the RPA on a reaction (on r²SCAN's orbitals) gives Ca2RuH6 (space group Fm-3m) (reaction: release_H2) an energy to give off H2 by the RPA of 1.87 eV per molecule.
r²SCAN+rVV10 predicts that AgAlGeTe4 (space group I-4) has a shear modulus of 18 GPa and a Young's modulus of 46 GPa.
derived from AFQMC on cohesion (with the RPA's size correction) gives ZnIn2SnO6 (space group R3) a correlation contribution to the cohesive energy of 2.00 eV per atom.
DFT-r2SCAN gives Ra3Ga2O5F2 (space group I4/mmm) a shear modulus of 43 GPa and a Young's modulus of 111 GPa.
AMSET (on r²SCAN's bands) predicts that ScIn3S6 (space group R3) has a mobility of electrons in the cell of 55.4 cm²/(V s) and a mobility of holes in the cell of 13.3 cm²/(V s).
r²SCAN+U gives CrGeSbO6 (space group P-42_1m) a shear modulus of 115 GPa and a Young's modulus of 293 GPa.
DFT-r2SCAN predicts that Sc4Rh7Ge6 (space group Im-3m) has a volume of 15.8 Å³/atom.
AFQMC on cohesion (with the RPA's size correction) gives anti-Ruddlesden-Popper Ba4Sb2O (space group I4/mmm) a cohesive energy by AFQMC of 4.00 eV per atom and a share of the cohesive energy that comes from correlation of 40.3 %.
DFT-r2SCAN predicts that Hf6Fe5Cu (space group Immm) has a largest atomic moment of 1.21 μB, a magnetisation of 0.00 T, a size of the spin polarisation at Fermi level of 0.00 % and a lead of parallel spins over the best other order of -17 meV per magnetic atom.
HSE06 with spin-orbit coupling gives AgInSnS4 (space group Imma) a computed band gap of 1.45 eV.
r²SCAN+rVV10 predicts that the (130) surface of CsNdCdTe3 (space group Cmcm) has a surface energy of 0.37 J/m2.
DFT-r2SCAN gives Ba2PtB10 (space group Pbam) a volume of 11.8 Å³/atom.
r²SCAN+U gives Mo2O5 (space group I-4) a density of 4.78 g/cm³.
DFT-r2SCAN gives TiMn2Ga5 (space group I4/mmm) a density of 7.24 g/cm³, an energy above competing phases of 10 meV/atom, a cohesive energy of 3.47 eV/atom and a states at Fermi level of 0.31 per eV per atom.
DFT-r2SCAN gives ScTiP (space group P4/nmm) a bulk modulus of 126 GPa.
DFT-r2SCAN gives a Pt2Si3(10-10) slab (space group P6_3/mmc) a work function of 4.93 eV.
DFT-HSE06 predicts that RbSr(CO3)F (space group P-6m2) has a computed least direct gap of 5.96 eV.
r²SCAN+D4 gives Sb4Te3 (space group R-3m) a density of 6.36 g/cm³, an energy above competing phases of 7 meV/atom and a states at Fermi level of 0.03 per eV per atom.
DFT-HSE06 gives perovskite YCrO3 a mean altermagnetic splitting in HSE06 of 0.022 eV.
PBEsol+DMFT at 600 K gives Bi2MnTe4 (space group R-3m) a magnetic ions' share of the states at the poorer edge of that gap of 0.00 %.
DFT-r2SCAN predicts that the (11-21) surface of BaAg2O2 (space group P-3m1) (remark: perhaps lowered by a distortion) has a surface energy of 0.30 J/m2.
DFT (LDA) gives PrTiGe (space group P4/nmm) a formation energy of -0.65 eV/atom.
DFT-r2SCAN gives Nb4AlC2 (space group P6_3/mmc) a shear modulus of 120 GPa and a Young's modulus of 301 GPa.
DFT-r2SCAN gives Mg3InN (space group Pm-3m) a magnetic moment of 0.00 μB/atom.
DFT-HSE06 gives MgZn2Se3 (space group Cc) a volume of 24.2 Å³/atom.
DFT-r2SCAN predicts that NbRh5 (space group Cmmm) has a formation energy of -0.38 eV/atom.
DFT-r2SCAN gives Sr6ZrO8 (space group Fm-3m) a formation energy of -3.17 eV/atom.
DFT-r2SCAN gives NiCoS4 (space group P2_1/c) a magnetic moment of 0.17 μB/atom.
the RPA on the volume (on r²SCAN's orbitals) predicts that Li2MgBr4 (space group Cmmm) has a volume by the RPA of 22.76 Å³ per atom.
DFT-r2SCAN predicts that Ca3Cu4Ge4 (space group Immm) has a magnetic moment of 0.00 μB/atom.
r²SCAN+rVV10 predicts that the (10-11) surface of Pb2TeSe (space group R-3m) has a surface energy of 0.47 J/m2.
diffusion Monte Carlo on cohesion (with LDA's fixed nodes) predicts that Li6Si2O7 (space group P-42_1m) has a cohesive energy by diffusion Monte Carlo of 5.22 eV per atom.